{"formula": "CoCu", "sg": "P-6m2, no. 187", "case": "-2.4% biaxial strain in the (11-20) plane", "xc": "WC", "magnetization M [μ_B/atom]": 0.82}